Simulation summary

Ba4SrGaAl5 in P-6m2 by DFT (r2SCAN) → computed energy band gap 0.00 eV
Sc6MgNi5 in #65 by DFT (r2SCAN) → average QTAIM atomic volume of Sc 11.6 Å^3, average QTAIM atomic volume of Mg 7.9 Å^3, average QTAIM atomic volume of Ni 24.2 Å^3
Ca2YGa4 in #71 by DFT (r2SCAN) → interband contribution to ε2 at 3 eV 8.9, interband contribution to ε2 at 5 eV 7.5
Sr2RhGa6 in #164 by DFT (r2SCAN) → electron occupation of the 4d subshell per rhodium atom 8.4, band center ε_4d − EF of occupied Rh states -2.50 eV, electron occupation of the 4s subshell per gallium atom 1.2, band center ε_4s − EF of occupied Ga states -6.11 eV, electron occupation of the 4p subshell per gallium atom 2.2, band center ε_4p − EF of occupied Ga states -3.00 eV
Sn2Se3 in #62 by hybrid DFT (HSE06) → computed minimum direct band gap 1.25 eV, computed electronic band gap Eg with SOC included 0.98 eV, computed Eg^dir (with SOC) 1.23 eV
Nb7Zn6 in #166 by DFT (r2SCAN) → Vzz(Zn) -3.15 ×10²¹ V/m², EFG asymmetry parameter η at the Zn site 0.41, absolute value of the nuclear quadrupole coupling constant of zinc 9.28 MHz, Zn NQR frequency ν_NQR (highest line) 2.70 MHz
Hf2Ir5Ge in #55 by DFT (r2SCAN) → average Hf Bader charge 1.90 e, average Ir Bader charge -0.83 e, average Ge Bader charge 0.37 e
Ag6SeF5 in #12 by DFT (r2SCAN) → average Ag Bader charge 0.69 e, average Se Bader charge -0.37 e, average F Bader charge -0.75 e
Y4Mg3Ru in P4/mmm by DFT (r2SCAN) → width of the hyperbolic region 0.00 eV, interband ε2 averaged over 800–2500 nm 31
NaCuF5 in #15 by DFT (r2SCAN) → CBM effective mass 1.20 m_0
PuGe2 in I41/amd by DFT (r2SCAN) → Vzz(Ge) -9.64 ×10²¹ V/m², EFG asymmetry parameter η at the Ge site 0.76, absolute value of the nuclear quadrupole coupling constant of germanium 45.7 MHz, Ge NQR frequency ν_NQR (highest line) 7.24 MHz
SrCa2TeO6 in R-3 by DFT (r2SCAN) → absolute value of the nuclear quadrupole coupling constant of calcium 3.40 MHz, Ca NQR frequency ν_NQR (highest line) 0.729 MHz, Vzz(Te) -1.89 ×10²¹ V/m², EFG asymmetry parameter η at the Te site 0.00, Vzz(O) 10.3 ×10²¹ V/m², EFG asymmetry parameter η at the O site 0.18